Calculated properties

r2SCAN+rVV10 gives PdRb2BrCl3 (space group Amm2) an a-axis hole mass m_h,a of 2.3 m₀ and an effective mass of holes in the b direction of 48 m₀.